At the rMS-RPBEl level, Sr2Ca2Mg2P2BiSb [Cm] shows a formation enthalpy of -0.97 eV/atom.